Simulation summary

crystal, system, functional, mass density [g cm⁻³], "smallest of the lattice parameters a, b and c [Å]", intermediate lattice parameter [Å], longest lattice parameter [Å]
solid Fe(C10H14N)2 (C10H14N has SMILES c1cc[c-](CN2CCCC2)c1), "molecular crystal, space group Pbcn, 4 formula units per primitive cell", rev-vdW-DF2, 1.393, 7.834, 12.094, 17.729
solid W(C8H10O2)(CO)3 (C8H10O2 has SMILES COc1cccc(OC)c1), "molecular crystal, space group Pnma, 8 formula units per primitive cell, hypothetical packing copied from the Cr analogue", rev-vdW-DF2, 2.392, 11.871, 13.680, 13.888